DFT results

Q: What does r²SCAN+rVV10 give for a substitutional Lu impurity at the Ti site (Lu(Ti)) in tetragonal PbTiO₃ [P4mm, no. 99] (sublattice concentration 1/8)?
A: The substitution energy is 1.6 eV.